* amorphous ternary oxide containing indium and zinc in a mole ratio of 1 to 1, O atom (bonded to 2 In and 2 Zn at 1.93 to 2.24 Å), defect-free, quenched sample 4: LAK on r2SCAN geometries (remark: such values missed their lab check; a learned potential made the glass) C_Q (e²qQ/h) of ¹⁷O -1.61 MHz